Computed values

* Ni3C (nickel carbide) in P6322, (11-20) surface, film thickness 11.3 Å: GAM (remark: doubtful: it includes the strain energy of another functional's geometry) surface energy σ 1.99 J/m2
* Sr2Ag2Ga in C2/c, (100) surface, film thickness 10.0 Å: hybrid DFT (HSE06) theoretical band gap Eg 0.00 eV